First-principles data

[HSE06 with spin–orbit coupling] CaBi₂O₆ [P4₂/mnm, no. 136]: 600 K intrinsic carrier concentration = 3.7e+15 cm⁻³, 900 K intrinsic carrier concentration = 1.8e+17 cm⁻³
[DFT (r2SCAN)] ordered CuGa₀.₅Al₀.₅Se₂ [I-4, no. 82]: maximum TSM electromechanical coupling k² = 0.0 %, maximum effective transverse piezoelectric coefficient e_31,f = 0.05 C/m², energy harvesting figure of merit in the optimum orientation = 0 GPa
[HSE06 with spin–orbit coupling] BaGa₂B₂O₇ [Cmcm, no. 63], hole transport: 900 K Seebeck coefficient when doped to 1e+18 carriers per cubic centimeter = 831 μV/K, 900 K Seebeck coefficient when doped to 1e+19 carriers per cubic centimeter = 633 μV/K, 900 K Seebeck coefficient when doped to 1e+20 carriers per cubic centimeter = 434 μV/K, 900 K Seebeck coefficient when doped to 1e+21 carriers per cubic centimeter = 237 μV/K
[HSE06 with spin–orbit coupling] HgGa4P4Se [R3m], electrons: 900 K Seebeck coefficient when doped to 1e+18 carriers per cubic centimeter = -591 μV/K, 900 K Seebeck coefficient when doped to 1e+19 carriers per cubic centimeter = -403 μV/K, 900 K Seebeck coefficient when doped to 1e+20 carriers per cubic centimeter = -251 μV/K, 900 K Seebeck coefficient when doped to 1e+21 carriers per cubic centimeter = -118 μV/K
[r²SCAN+rVV10 and r²SCAN] Sr₅In₂P₆ [Pbam, no. 55]: average ħω_LO = 31 meV
[DFT (r2SCAN)] Zn5Se4S [R3m], at 300 K: lattice thermal conductivity along the a axis = 16 W/(m·K), lattice contribution to the b-axis thermal conductivity = 16 W/(m·K), lattice thermal conductivity along [001] = 13 W/(m·K)
[r²SCAN+rVV10] SrCa₂P₂ [P-3m1, no. 164], temp. 600 K: κ_L along a in a single 100 nm grain = 1.8 W/(m·K), lattice thermal conductivity along the b axis within a single 100 nm grain = 1.8 W/(m·K), phonon thermal conductivity in the c direction inside one 100 nm grain = 1.6 W/(m·K)
[r²SCAN with spin–orbit coupling] ordered Bi₂Te₁.₅Se₁.₅ [Cm, no. 8] (remark: The undoped crystal's own electrons and holes change the coefficient by 10 μV/K or more up to 10¹⁸ per cm³ at 300 K, up to 10¹⁹ at 600 K and up to 10²⁰ at 900 K, and the second set's often at heavier doping and lower temperature too. Those values, of which some even have their sign reversed, hang on the gap, and on giving electrons and holes the same relaxation time. r2SCAN usually makes a gap too narrow. HSE06 gives these bands a gap of 0.21 eV): intrinsic conductivity per unit relaxation time (σ/τ) along the best-conducting principal axis at T = 300 K = 0.094 ×10¹⁸ per Ω m s, intrinsic conductivity per unit relaxation time (σ/τ) along the best-conducting principal axis at T = 600 K = 1.5 ×10¹⁸ per Ω m s, intrinsic conductivity per unit relaxation time (σ/τ) along the best-conducting principal axis at T = 900 K = 4.7 ×10¹⁸ per Ω m s, second-largest principal value of intrinsic σ/τ at 300 K = 0.084 ×10¹⁸ per Ω m s, second-largest principal value of intrinsic σ/τ at 600 K = 1.4 ×10¹⁸ per Ω m s, second-largest principal value of intrinsic σ/τ at 900 K = 4.3 ×10¹⁸ per Ω m s
[r²SCAN+rVV10] Ga2Te2S [Cc], at 600 K: cubic anharmonicity of the forces at classical thermal amplitudes as a percentage of the harmonic term = 27, % of heat-carrying phonon scattering from 4ph processes = 18, tunnelling contribution as a percentage of thermal conductivity = 6
[DFT (r2SCAN)] Sc₄C₃ [I-43d, no. 220]: mean vibrational wavenumber of the Sc sublattice = 257 cm-1, mean vibrational wavenumber of the C sublattice = 455 cm-1
[r²SCAN+rVV10] BaCaMgP₂ [Cmc2₁, no. 36]: hull distance = 0.0 meV per atom, cohesive energy = 3.95 eV/atom, ρ = 3.34 g cm⁻³
[DFT (r2SCAN)] PdAl₂ [Fm-3m, no. 225]: wavenumber of the most intense Raman band = 279 cm-1
[HSE06 with spin–orbit coupling] cubic BaSnO₃, CB electrons: 900 K Seebeck coefficient when doped to 1e+18 carriers per cubic centimeter = -433 μV/K, 900 K Seebeck coefficient when doped to 1e+19 carriers per cubic centimeter = -241 μV/K, 900 K Seebeck coefficient when doped to 1e+20 carriers per cubic centimeter = -87 μV/K
[HSE06 with spin–orbit coupling] YTaO₄ [P2₁/c, no. 14], CB electrons: 300 K Seebeck coefficient when doped to 1e+18 carriers per cubic centimeter = -684 μV/K, 300 K Seebeck coefficient when doped to 1e+19 carriers per cubic centimeter = -486 μV/K, 300 K Seebeck coefficient when doped to 1e+20 carriers per cubic centimeter = -291 μV/K, 300 K Seebeck coefficient when doped to 1e+21 carriers per cubic centimeter = -113 μV/K
[r²SCAN+rVV10] Sb₂Se [P-3m1, no. 164]: Sb root mean square displacement (1D RMSD) at 298 K = 0.122 angstrom, Se root mean square displacement (1D RMSD) at 298 K = 0.120 angstrom
[r²SCAN with spin–orbit coupling] cubic perovskite SrHfO₃, CB electrons: 300 K Seebeck coefficient when doped to 1e+18 carriers per cubic centimeter = -481 μV/K, 300 K Seebeck coefficient when doped to 1e+19 carriers per cubic centimeter = -287 μV/K, 300 K Seebeck coefficient when doped to 1e+20 carriers per cubic centimeter = -119 μV/K, 300 K Seebeck coefficient when doped to 1e+21 carriers per cubic centimeter = -40 μV/K
[r²SCAN+rVV10] Rb2Hg2PdBr8 [C2/m]: distance between the nearest palladium and bromine atoms = 2.45 angstrom, distance between the nearest mercury and bromine atoms = 2.48 angstrom, distance between the nearest rubidium and bromine atoms = 3.48 angstrom
[DFT (r2SCAN)] Ba9Y2Si6O24 [R-3]: electronic dielectric constant = 3.26, lattice contribution to the static dielectric constant = 17.0, refractive index = 1.80, birefringence = 0.024, electronic zero-frequency reflectivity R(0) = 0.082, high-frequency polarizability α_∞ = 66.3 Å³ per formula unit
[r²SCAN+rVV10] GaPSe₃S [P1, no. 1]: mean vibrational wavenumber of the Ga sublattice = 174 cm-1, mean vibrational wavenumber of the P sublattice = 380 cm-1, mean vibrational wavenumber of the Se sublattice = 143 cm-1, mean vibrational wavenumber of the S sublattice = 248 cm-1
[r²SCAN+U+rVV10] MoBr₃ [P6₃/mcm, no. 193], temp. 600 K: lattice thermal conductivity along the a axis = 0.33 W/(m·K), lattice contribution to the b-axis thermal conductivity = 0.33 W/(m·K), lattice thermal conductivity along [001] = 5.0 W/(m·K)
[hybrid DFT (HSE06)] Al₂CTe [I-42d, no. 122]: electronic dielectric constant = 8.17, refractive index = 2.86, birefringence = 0.129, electronic zero-frequency reflectivity R(0) = 0.232, high-frequency polarizability α_∞ = 12.6 Å³ per formula unit
[DFT (r2SCAN)] Zr₂Al₄C₅ [R-3m, no. 166], temp. 600 K (remark: metallic, and in good metals electrons carry most of the heat; by r2SCAN, their part is 13 W/(m K) at 300 K; the lattice part leaves out scattering by electrons, so may be too high): lattice thermal conductivity κ_L = 10 W/(m·K), isotope-pure lattice thermal conductivity (LTC) = 10 W/(m·K), polycrystalline lattice thermal conductivity (100 nm grain size) = 8.0 W/(m·K), lattice heat diffusivity = 3.3 mm²/s, volumetric heat capacity at constant volume = 3.10 MJ/(m³ K), specific-heat-weighted anharmonic phonon linewidth in percent of frequency = 1.8
[DFT (r2SCAN)] ScNbO₄ [C2/m, no. 12]: electronic dielectric constant = 4.29, lattice contribution to the static dielectric constant = 17.2, refractive index = 2.07, birefringence = 0.119, electronic zero-frequency reflectivity R(0) = 0.122, high-frequency polarizability α_∞ = 10.3 Å³ per formula unit
[DFT (r2SCAN)] CaCu₂O₄ [I4₁/a, no. 88]: gravimetric heat capacity at constant volume (298 K) = 0.566 J/g·K